one HCl molecule on a suspended h-BN monolayer with an H-passivated 13-atom hole (three rings sharing one B), one H on each of its 9 rim atoms, activated complex for permeation | r2SCAN+rVV10 | Cl–H bond length of the molecule 1.287 angstrom | aperture widening (avg. in-plane shift of nearest atoms away from guest) 0.01 angstrom | largest atomic shift in the 2D host lattice 0.34 angstrom | E_def(sheet) 0.03 eV | total spin moment Ms 0.00 Bohr magnetons